Ba-Mg-Ag-Ga compound BaMg<sub>2</sub>AgGa (I4mm, no. 107), point defect La<sub>Ba</sub>, 1 out of 5; HSE; ΔE<sub>sub</sub> -0.30 eV
lanthanum rhodium selenide LaRh<sub>6</sub>Se<sub>8</sub> (R-3, no. 148), point defect B<sub>Se</sub> (3-fold site), 1 out of 16; r²SCAN+SOC (remark: doubtful: it includes the strain energy of another functional's geometry); ΔE<sub>sub</sub> 1.98 eV
Ta-Ir-Cu compound TaIr<sub>2</sub>Cu (I4/mmm, no. 139), point defect Pd<sub>Ir</sub>, 1 out of 16; GGA-PBEsol; ΔE<sub>sub</sub> -0.06 eV
cubic antiperovskite Ca<sub>3</sub>GeO (Pm-3m, no. 221), point defect H<sub>O</sub>, 1 out of 7; r²SCAN; ΔE<sub>sub</sub> 6.76 eV
La-Ni-Ga compound La<sub>2</sub>Ni<sub>3</sub>Ga<sub>2</sub> (P2<sub>1</sub>/m, no. 11), point defect Sn<sub>Ga</sub>, 1 out of 8; HSE (remark: doubtful: it includes the strain energy of another functional's geometry); ΔE<sub>sub</sub> 0.09 eV
π-phase Al<sub>9</sub>FeMg<sub>3</sub>Si<sub>5</sub>, point defect Cd<sub>Al</sub> (3-fold site), 1 out of 18; vdW-DF3-opt1 (remark: doubtful: it includes the strain energy of another functional's geometry); ΔE<sub>sub</sub> 0.90 eV
InTi<sub>2</sub>N MAX phase, point defect Cd<sub>In</sub>, 1 out of 8; r²SCAN-L (remark: doubtful: it includes the strain energy of another functional's geometry); ΔE<sub>sub</sub> 0.20 eV
Sr2CaLaIr (P4/mmm), Mn substituting for Ir, 1 in 6; GGA-PBEsol; ΔE<sub>sub</sub> 2.61 eV
cesium scandium sulfide CsScS<sub>2</sub> (R3m, no. 160), point defect P<sub>S</sub> (site 2 of 2), 1 out of 14; r²SCAN+rVV10; ΔE<sub>sub</sub> 3.45 eV
cesium rubidium copper phosphide CsRb<sub>3</sub>Cu<sub>2</sub>P<sub>2</sub> (Pm, no. 6), point defect Ba<sub>Cs</sub>, 1 out of 4; PET-MAD-S 1.6 (machine-learned potential); ΔE<sub>sub</sub> -0.45 eV
CoSe (cobalt(II) selenide), point defect As<sub>Se</sub> in a sheet, 1 out of 18; r²SCAN; ΔE<sub>sub</sub> 0.40 eV
LiAuP2 (Cc), Zn substituting for Au, 1 in 10; HSE; ΔE<sub>sub</sub> 0.77 eV
Sc-Ni-Al compound ScNi<sub>5</sub>Al<sub>4</sub> (P4/mmm, no. 123), point defect Ag<sub>Ni</sub> (14-fold site), 1 out of 20; r²SCAN; ΔE<sub>sub</sub> 1.70 eV
PbCdSn2Te4 (P2/m), Sb substituting for Pb, 1 in 4; r²SCAN; ΔE<sub>sub</sub> 1.13 eV
ordered Ge<sub>3.5</sub>Si<sub>2.5</sub>C (R3m, no. 160), point defect Sn<sub>Ge</sub> (site 7 of 7), 1 out of 21; HSE; ΔE<sub>sub</sub> 1.01 eV
Ti-Nb-Mn compound Ti<sub>2</sub>NbMn<sub>3</sub> (P4/mmm, no. 123), point defect Ta<sub>Ti</sub>, 1 out of 8; r²SCAN (remark: doubtful); ΔE<sub>sub</sub> 0.14 eV